PET-MAD-S 1.6 (machine-learned potential) run on La₄Pt₃Cu [Pmm2, #25], neutral interstitial Cu, vs. pure elements, 32 atoms/cell finished: defect formation energy = 0.7 eV
SevenNet-0 (machine-learned potential) run on Yb₃Cu₄Si₄ [C2/m, #12], neutral Yb vacancy defect (12-fold site), vs. pure elements, 33 atoms/cell finished: defect formation energy = 3.0 eV
HSE06 run on NbSeO₅ [P1, #1], neutral interstitial Ar, vs. pure elements, 28 atoms/cell (remark: doubtful: it includes the strain energy of another functional's geometry) finished: defect formation energy = 2.1 eV
r2SCAN+SOC run on Ca₂Rh₃Al [R3̄m, #166], neutral Rh on the Al site, vs. pure elements, 24 atoms/cell finished: defect formation energy = 1.4 eV
r2SCAN run on Nb₄WSe₁₀ [Cm, #8], neutral Nb vacancy defect (site 4 of 4), vs. pure elements, 45 atoms/cell (remark: doubtful: it includes the strain energy of another functional's geometry) finished: defect formation energy = 4.9 eV
PET-OMat-S (machine-learned potential) run on Co₅Cu₃ [Fmm2, #42], neutral Co vacancy defect (next to 7 Co and 5 Cu), 32-atom supercell, Co-rich conditions finished: defect formation energy = 1.3 eV
mBEEF run on Mg3YPd4 [P4/mmm], neutral Mg vacancy (site 3 of 3), 32-atom cell, from the pure elements (remark: doubtful: it includes the strain energy of another functional's geometry) finished: defect formation energy = 2.8 eV
PBEsol run on Ga₄Al₄P₇As [P1, #1], neutral Ga vacancy defect (site 3 of 4), vs. pure elements, 32 atoms/cell finished: defect formation energy = 4.3 eV
PBEsol run on Sr2MnGe2O7 [P-421m], neutral O vacancy (site 1 of 3), 48-atom cell, from the pure elements finished: defect formation energy = 3.4 eV
HSE06 run on ZrNbCu₂Si₄ [P4mm, #99], neutral Cu on the Si site (next to 4 Cu and 4 Zr), vs. pure elements, 32 atoms/cell (remark: doubtful: it includes the strain energy of another functional's geometry) finished: defect formation energy = 2.0 eV
PBEsol run on Fr₂AgInCl₆ [Fm3̄m, #225], neutral In vacancy defect, vs. pure elements, 40 atoms/cell finished: defect formation energy = 4.5 eV
r2SCAN+D3(BJ)-ATM run on BeAgVO4 [I-4], neutral Ag vacancy, 35-atom cell, from the pure elements finished: defect formation energy = 1.3 eV
r2SCAN run on Zr₂VTe₆, neutral Te vacancy defect (next to 1 V and 2 Zr) in a sheet, vs. pure elements, 27 atoms/cell finished: defect formation energy = 1.6 eV
PBEsol run on La₂YPt₂ [P4/mbm, #127], neutral Pt vacancy defect, vs. pure elements, 30 atoms/cell finished: defect formation energy = 2.6 eV
LDA run on CaSnN2 [I-42d], neutral N vacancy, 32-atom cell, from the pure elements (remark: doubtful: it includes the strain energy of another functional's geometry) finished: defect formation energy = 2.3 eV
SCAN+rVV10 run on Y8As3Te4S [R-3m], neutral S-on-Te antisite (site 1 of 2), 32-atom cell, from the pure elements (remark: doubtful: it includes the strain energy of another functional's geometry) finished: defect formation energy = -0.9 eV
PET-OMat-S (machine-learned potential) run on Ge₅Si₇ [Pm, #6], neutral Ge vacancy defect (site 2 of 5), 24-atom supercell, Si-rich conditions finished: defect formation energy = 2.5 eV
r2SCAN run on HgZnS2 [R3m], neutral S vacancy (next to 1 Hg and 3 Zn), 28-atom cell, from the pure elements (remark: doubtful: two programs disagree under PBEsol) finished: defect formation energy = 2.1 eV
PET-OMat-S (machine-learned potential) run on Ni₃AuIn₂ [P6̄m2, #187], neutral In on the Ni site, vs. pure elements, 36 atoms/cell finished: defect formation energy = 0.8 eV
AM05 run on HgZn₄S₂Te₃ [Cm, #8], neutral Hg on the Zn site (site 2 of 4), vs. pure elements, 30 atoms/cell (remark: doubtful: it includes the strain energy of another functional's geometry) finished: defect formation energy = 0.5 eV
r2SCAN+SOC run on MgBeZn₂Te₄ [P3m1, #156], neutral Be on the Zn site (site 1 of 2), vs. pure elements, 32 atoms/cell (remark: doubtful: it includes the strain energy of another functional's geometry) finished: defect formation energy = 0.3 eV
HSE06 run on NaIrS₂ [P3̄m1, #164], neutral Ir vacancy defect, vs. pure elements, 36 atoms/cell (remark: doubtful: it includes the strain energy of another functional's geometry) finished: defect formation energy = 4.2 eV
r2SCAN run on BaMgAuAg [R3m], neutral Mg-on-Au antisite, 32-atom cell, from the pure elements finished: defect formation energy = 1.6 eV
r2SCAN+rVV10 run on HfNiAl₅ [P4/mmm, #123], neutral interstitial Ni, vs. pure elements, 28 atoms/cell finished: defect formation energy = -0.5 eV